Calculated properties

formula  symmetry  case  method  mean ε_trans [%]
SnBiSbSe4  #160  [0001] axis strained uniaxially by -1%  r2SCAN  0.307
WMo2  #164  [0001] axis strained uniaxially by +3%  PBEsol  -0.889
TaPbSe2  P-6m2  -1% uniaxial strain along [11-20]  PBEsol  0.222
ZrNb5CN5  P3m1  +1% uniaxial strain along [11-20]  r2SCAN  -0.247
NbMoCN  #156  [1-100] axis strained uniaxially by +2%  PBEsol  -0.539
ScInAl2N4  #82  [001] axis strained uniaxially by +1.2%  PBEsol  -0.460
LuLaIr6B4  P6/mmm  -3% uniaxial strain along [0001]  PBE  1.127
Ru4Pt2NiAl7  P4mm  -1.2% uniaxial strain along [110]  r2SCAN  0.309
VTiCN  R3m  +2% uniaxial strain along [1-100]  PBEsol  -0.437
TaNbC  #156  [0001] axis strained uniaxially by -3%  PBE  0.718
AuPbO2  P63/mmc  -1.6% uniaxial strain along [0001]  PBE  0.862
Cs2LiInCl6  #123  [110] axis strained uniaxially by +2.4%  PBEsol  -0.733